Simulation summary

Mn2Fe4Al3In3 [I4/mmm] by TM (remark: doubtful: it includes the strain energy of another functional's geometry) => energy of mixing from MnFe2Al3 and MnFe2In3 in the P4/mmm structure 89.37 meV/atom
MnFe2Al2In [I4/mmm] by DFT-PBEsol (remark: doubtful: the cell and its end members may not have kept one structure) => energy of mixing from MnFe2Al3 and MnFe2In3 in the P4/mmm structure 56.47 meV/atom